Formula & Space group & Case & Method & Remark & Density of electronic states g(E) within roughly 0.2 eV on either side of the Fermi level [states/eV per atom] \\
\hline
Ti₃Mo₂ & - & thin film exposing the (0001) face, approx. thickness: 9 Å, orientation: {111} (parent cubic basis) & DFT (PBEsol) & - & 1.295 \\
hexagonal Yb₃AuIn₃Ge₂ & P6̄2m, #189 & (101̄0) facet, 18.9 Å thick & HSE06 hybrid DFT & - & 0.242 \\
tetragonal NiAg₂Zn₅ & I4/mmm, #139 & (100) facet, 6.0 Å thick & r2SCAN meta-GGA & doubtful & 0.378 \\
Ta5Nb2 & - & (101) film, about 10 Å thick ({710} on the underlying cubic axes) & SOGGA & - & 1.061 \\